[r2SCAN+rVV10] Hf(NEt2)4 adsorbed on amorphous HfO2 with 6.7 OH per nm², coverage 0.42 per nm², intact (remark: not checked against measurements; one small patch, and a learned potential made the glass; at best metastable, as a reacted form is lower in r2SCAN+rVV10): adsorption energy (negative if bound) = -1.51 eV
[r2SCAN meta-GGA] amorphous InGaZnO4 (cooled at 3 K/ps), O atom (bonded to 3 Ga; 3.80 Å from the defect) at interstitial H (charge +1; as a hydroxyl; nearest metals Ga at 2.4 Å, In at 2.6 Å, Zn at 2.7 Å, Zn at 2.7 Å and Ga at 2.9 Å) (remark: not checked against measurements; a learned potential made the glass; without the cell's charged background, about 0.2 eV higher per unit of positive charge; with the core hole its sign may differ): O 1s binding energy shift without final-state effects, relative to the O average in the defect-free film = 0.71 eV, initial-state chemical shift of the O 1s XPS binding energy from the same atom's defect-free value = 0.08 eV